Computed values

Within r2SCAN meta-GGA, tetragonal Ti10RhSb5 (I422) is found to have a titanium 3d density of states at the Fermi energy per eV per titanium atom of 0.97, a rhodium 4d density of states at the Fermi energy per eV per rhodium atom of 0.63, an antimony 5s density of states at the Fermi energy per eV per antimony atom of 0.007 and an antimony 5p density of states at the Fermi energy per eV per antimony atom of 0.055.
Within r2SCAN meta-GGA, orthorhombic Sc5PtAu2 (Pbam) is found to have a scandium 3d density of states at the Fermi energy per eV per scandium atom of 0.89, a platinum 5d density of states at the Fermi energy per eV per platinum atom of 0.064 and a gold 5d density of states at the Fermi energy per eV per gold atom of 0.084.
Within r2SCAN meta-GGA, tetragonal CoNiP (P4/nmm) is found to have a cobalt 3d density of states at the Fermi energy per eV per cobalt atom of 0.19, a nickel 3d density of states at the Fermi energy per eV per nickel atom of 0.12 and a phosphorus 3p density of states at the Fermi energy per eV per phosphorus atom of 0.074.
Within r2SCAN meta-GGA, orthorhombic Zr8Co2IrCu (C222) is found to have a zirconium 4d density of states at the Fermi energy per eV per zirconium atom of 1.07, a cobalt 3d density of states at the Fermi energy per eV per cobalt atom of 0.68, an iridium 5d density of states at the Fermi energy per eV per iridium atom of 0.35 and a copper 3d density of states at the Fermi energy per eV per copper atom of 0.12.
Within r2SCAN meta-GGA, orthorhombic TiTa3W4 (Immm) is found to have a titanium 3d density of states at the Fermi energy per eV per titanium atom of 1.33, a tantalum 5d density of states at the Fermi energy per eV per tantalum atom of 0.81 and a tungsten 5d density of states at the Fermi energy per eV per tungsten atom of 0.62.
Within r2SCAN meta-GGA, tetragonal ordered Ni3Ge0.8Si0.2 (P4/mmm) is found to have a nickel 3d density of states at the Fermi energy per eV per nickel atom of 0.61, a germanium 4s density of states at the Fermi energy per eV per germanium atom of 0.00, a germanium 4p density of states at the Fermi energy per eV per germanium atom of 0.059 and a silicon 3p density of states at the Fermi energy per eV per silicon atom of 0.053.
Within r2SCAN meta-GGA, tetragonal La8Ir5Pt (I-4) is found to have a lanthanum 5d density of states at the Fermi energy per eV per lanthanum atom of 0.50, a lanthanum 4f density of states at the Fermi energy per eV per lanthanum atom of 0.054, an iridium 5d density of states at the Fermi energy per eV per iridium atom of 0.17 and a platinum 5d density of states at the Fermi energy per eV per platinum atom of 0.079.
orthorhombic CaMgAl (Amm2) was studied in r2SCAN meta-GGA, where its calcium 3d density of states at the Fermi energy per eV per calcium atom equals 0.55 and its aluminum 3p density of states at the Fermi energy per eV per aluminum atom equals 0.47.